Simulation summary

compound	space group	case	method	remark	smallest-magnitude principal value of the ⁷³Ge hyperfine tensor [MHz]	⁷³Ge A-tensor principal component (second largest in magnitude) [MHz]	⁷³Ge principal hyperfine coupling constant (largest in magnitude) [MHz]
argutite (germanium dioxide)	-	Hg_Ge center, charge 0, spin 1, about D2h symmetry, nucleus: Ge with 6 O at 1.87 to 1.89 Å, 3.47 Å from the atom with the most spin, mean of 4 alike	HSE	the isotropic part lacks core polarization	1.68	1.91	1.96
diamond-cubic germanium	Fd-3m	Co_i center, at the measured lattice, charge +1, spin 1, about Td symmetry, nucleus: Ge with 4 Ge at 2.45 to 2.49 Å and 1 Co at 2.53 Å, 2.53 Å from the atom with the most spin, mean of 4 alike	HSE	the isotropic part lacks core polarization	-1.28	-2.49	-2.49